Computed values

When the recoil ejection of MoCl from the surface of monolayer MoS<sub>2</sub> with Cl substituting for S at 8.6 per nm² (kick along the outward surface normal applied to MoCl as a unit, bridging ligands included, 3 Mo-S, 2 Mo-Cl and 2 Cl-Mo surface bonds, Mo 1.97 Å beneath the topmost atom, 1.40 nm² supercell, T = 0 K) is calculated with r2SCAN, the mean Bader charge of the Cl bonded to it (before the kick) is -0.55 e, the mean Bader charge of the Mo bonded to it (before the kick) is 1.12 e and the mean Bader charge of the S bonded to it (before the kick) is -0.53 e.